| formula | symmetry | case | theory | result |
|---|---|---|---|---|
| lanthanum magnesium silicide LaMg2Si2 | I4/mmm, #139 | element: La | PBEsol, harmonic | lowest zone-centre optic phonon wavenumber calculated with PBEsol (negative when imaginary) 141 1/cm; GGA-PBEsol frequency of the top Gamma-point phonon excluding the LO shift 382 1/cm; PBEsol-calculated frequency of the lowest-lying cell-doubling phonon (negative for an unstable mode) 77 1/cm; PBEsol minimum phonon frequency ω_min (negative if imaginary, otherwise set to 0) 0 1/cm; PBEsol highest phonon frequency ω_max 389 1/cm; average phonon frequency (PBEsol) 206 1/cm |
| barium iridium silicide BaIrSi | P213, #198 | - | PBEsol, harmonic | lowest zone-centre optic phonon wavenumber calculated with PBEsol (negative when imaginary) 56 1/cm; GGA-PBEsol frequency of the top Gamma-point phonon excluding the LO shift 370 1/cm; PBEsol-calculated frequency of the lowest-lying cell-doubling phonon (negative for an unstable mode) 39 1/cm; PBEsol minimum phonon frequency ω_min (negative if imaginary, otherwise set to 0) 0 1/cm; PBEsol highest phonon frequency ω_max 373 1/cm; average phonon frequency (PBEsol) 154 1/cm |
| Cs3BiBr6 | P42/m | - | PBEsol, harmonic | lowest zone-centre optic phonon wavenumber calculated with PBEsol (negative when imaginary) 13 1/cm; GGA-PBEsol frequency of the top Gamma-point phonon excluding the LO shift 154 1/cm; PBEsol-calculated frequency of the lowest-lying cell-doubling phonon (negative for an unstable mode) 11 1/cm; PBEsol minimum phonon frequency ω_min (negative if imaginary, otherwise set to 0) 0 1/cm; PBEsol highest phonon frequency ω_max 163 1/cm; average phonon frequency (PBEsol) 68 1/cm |
| cesium scandium chloride CsScCl3 | P63/mmc, #194 | - | PBEsol, harmonic | lowest zone-centre optic phonon wavenumber calculated with PBEsol (negative when imaginary) 41 1/cm; GGA-PBEsol frequency of the top Gamma-point phonon excluding the LO shift 307 1/cm; PBEsol-calculated frequency of the lowest-lying cell-doubling phonon (negative for an unstable mode) 29 1/cm; PBEsol minimum phonon frequency ω_min (negative if imaginary, otherwise set to 0) 0 1/cm; PBEsol highest phonon frequency ω_max 319 1/cm; average phonon frequency (PBEsol) 143 1/cm |
| rhombohedral K2Sn2O3 | - | element: K | PBEsol, harmonic | lowest zone-centre optic phonon wavenumber calculated with PBEsol (negative when imaginary) -73 1/cm; GGA-PBEsol frequency of the top Gamma-point phonon excluding the LO shift 695 1/cm; PBEsol-calculated frequency of the lowest-lying cell-doubling phonon (negative for an unstable mode) -73 1/cm; PBEsol minimum phonon frequency ω_min (negative if imaginary, otherwise set to 0) -73 1/cm; PBEsol highest phonon frequency ω_max 728 1/cm |
| TlBAs2 | I-42d, #122 | - | PBEsol, harmonic | lowest zone-centre optic phonon wavenumber calculated with PBEsol (negative when imaginary) 50 1/cm; GGA-PBEsol frequency of the top Gamma-point phonon excluding the LO shift 555 1/cm; PBEsol-calculated frequency of the lowest-lying cell-doubling phonon (negative for an unstable mode) 39 1/cm; PBEsol minimum phonon frequency ω_min (negative if imaginary, otherwise set to 0) 0 1/cm; phonon ω_max (PBEsol) 568 1/cm; average phonon frequency (PBEsol) 240 1/cm |
| hafnium zinc antimonide Hf6ZnSb2 | P-62m, #189 | element: Sb | PBEsol, harmonic | lowest zone-centre optic phonon wavenumber calculated with PBEsol (negative when imaginary) 86 1/cm; GGA-PBEsol frequency of the top Gamma-point phonon excluding the LO shift 257 1/cm; PBEsol-calculated frequency of the lowest-lying cell-doubling phonon (negative for an unstable mode) 55 1/cm; PBEsol minimum phonon frequency ω_min (negative if imaginary, otherwise set to 0) 0 1/cm; PBEsol highest phonon frequency ω_max 273 1/cm; average phonon frequency (PBEsol) 133 1/cm |
| calcium thorium technetium hydride CaThTcH6 | F-43m, #216 | - | PBEsol, harmonic | lowest zone-centre optic phonon wavenumber calculated with PBEsol (negative when imaginary) 142 1/cm; GGA-PBEsol frequency of the top Gamma-point phonon excluding the LO shift 1611 1/cm; PBEsol-calculated frequency of the lowest-lying cell-doubling phonon (negative for an unstable mode) 5 1/cm; PBEsol minimum phonon frequency ω_min (negative if imaginary, otherwise set to 0) 0 1/cm; PBEsol highest phonon frequency ω_max 1611 1/cm; average phonon frequency (PBEsol) 692 1/cm |
| ZrMoGe | Pnma | element: Ge | PBEsol, harmonic | lowest zone-centre optic phonon wavenumber calculated with PBEsol (negative when imaginary) 104 1/cm; GGA-PBEsol frequency of the top Gamma-point phonon excluding the LO shift 302 1/cm; PBEsol-calculated frequency of the lowest-lying cell-doubling phonon (negative for an unstable mode) 66 1/cm; PBEsol minimum phonon frequency ω_min (negative if imaginary, otherwise set to 0) 0 1/cm; PBEsol highest phonon frequency ω_max 302 1/cm; average phonon frequency (PBEsol) 192 1/cm |
| nickel manganese oxide Ni3MnO6 | R3, #146 | - | PBEsol, harmonic | lowest zone-centre optic phonon wavenumber calculated with PBEsol (negative when imaginary) 188 1/cm; GGA-PBEsol frequency of the top Gamma-point phonon excluding the LO shift 616 1/cm; PBEsol-calculated frequency of the lowest-lying cell-doubling phonon (negative for an unstable mode) 139 1/cm; PBEsol minimum phonon frequency ω_min (negative if imaginary, otherwise set to 0) 0 1/cm; PBEsol highest phonon frequency ω_max 619 1/cm; average phonon frequency (PBEsol) 392 1/cm |
| samarium copper cobalt oxide Sm2CuCoO6 | R-3, #148 | - | PBEsol, harmonic | lowest zone-centre optic phonon wavenumber calculated with PBEsol (negative when imaginary) 81 1/cm; GGA-PBEsol frequency of the top Gamma-point phonon excluding the LO shift 621 1/cm; PBEsol-calculated frequency of the lowest-lying cell-doubling phonon (negative for an unstable mode) 63 1/cm; PBEsol minimum phonon frequency ω_min (negative if imaginary, otherwise set to 0) 0 1/cm; PBEsol highest phonon frequency ω_max 628 1/cm; average phonon frequency (PBEsol) 309 1/cm |
| indium germanide InGe7 | P-43m, #215 | element: In | PBEsol, harmonic | lowest zone-centre optic phonon wavenumber calculated with PBEsol (negative when imaginary) 54 1/cm; GGA-PBEsol frequency of the top Gamma-point phonon excluding the LO shift 244 1/cm; PBEsol-calculated frequency of the lowest-lying cell-doubling phonon (negative for an unstable mode) 44 1/cm; PBEsol minimum phonon frequency ω_min (negative if imaginary, otherwise set to 0) 0 1/cm; PBEsol highest phonon frequency ω_max 244 1/cm; average phonon frequency (PBEsol) 157 1/cm |
| BaCa2Bi2 | P-3m1 | element: Ca | PBEsol, harmonic | lowest zone-centre optic phonon wavenumber calculated with PBEsol (negative when imaginary) 54 1/cm; GGA-PBEsol frequency of the top Gamma-point phonon excluding the LO shift 170 1/cm; PBEsol-calculated frequency of the lowest-lying cell-doubling phonon (negative for an unstable mode) 36 1/cm; PBEsol minimum phonon frequency ω_min (negative if imaginary, otherwise set to 0) 0 1/cm; PBEsol highest phonon frequency ω_max 197 1/cm; average phonon frequency (PBEsol) 101 1/cm |
| PbSiTeO6 | P312, #149 | element: Te | PBEsol, harmonic | lowest zone-centre optic phonon wavenumber calculated with PBEsol (negative when imaginary) 82 1/cm; GGA-PBEsol frequency of the top Gamma-point phonon excluding the LO shift 715 1/cm; PBEsol-calculated frequency of the lowest-lying cell-doubling phonon (negative for an unstable mode) 50 1/cm; PBEsol minimum phonon frequency ω_min (negative if imaginary, otherwise set to 0) 0 1/cm; PBEsol highest phonon frequency ω_max 775 1/cm; average phonon frequency (PBEsol) 403 1/cm |
| NiSiSe | Pca21, #29 | - | PBEsol, harmonic | lowest zone-centre optic phonon wavenumber calculated with PBEsol (negative when imaginary) 123 1/cm; GGA-PBEsol frequency of the top Gamma-point phonon excluding the LO shift 374 1/cm; PBEsol-calculated frequency of the lowest-lying cell-doubling phonon (negative for an unstable mode) 75 1/cm; PBEsol minimum phonon frequency ω_min (negative if imaginary, otherwise set to 0) 0 1/cm; PBEsol highest phonon frequency ω_max 403 1/cm; average phonon frequency (PBEsol) 237 1/cm |
| lithium manganese iron oxide LiMn2FeO6 | R3, #146 | - | PBEsol, harmonic | lowest zone-centre optic phonon wavenumber calculated with PBEsol (negative when imaginary) 221 1/cm; GGA-PBEsol frequency of the top Gamma-point phonon excluding the LO shift 664 1/cm; PBEsol-calculated frequency of the lowest-lying cell-doubling phonon (negative for an unstable mode) 97 1/cm; PBEsol minimum phonon frequency ω_min (negative if imaginary, otherwise set to 0) 0 1/cm; PBEsol highest phonon frequency ω_max 665 1/cm; average phonon frequency (PBEsol) 395 1/cm |